Computed values

* orthorhombic ordered Sb$_2$Se$_{0.5}$Te$_{2.5}$ (space group Imm2), neutral antisite Se on the Te sublattice (SeTe) (site 4 of 5), 30-atom cell, from the pure elements: SCAN (remark: doubtful: it includes the strain energy of another functional's geometry) formation energy 0.15 eV
* Fe4CoPt3 (space group C2/m): DFT-r2SCAN a-axis length 5.488 Å, lattice parameter b 5.489 Å, lattice parameter c 7.615 Å
* orthorhombic As$_2$K$_2$Si (space group Ibam), substitutional Se impurity at the As site (SeAs), 1 in 12: r2SCAN+D3(BJ)-ATM substitution energy E$_{sub}$ -0.12 eV
* tetragonal Mo$_4$TaW$_4$ (space group I4/mmm), (100) face, 4.7 Å film: DFT-PBEsol mean density of states in a window of roughly ±0.2 eV centred on E$_F$ 1.861 states/eV per atom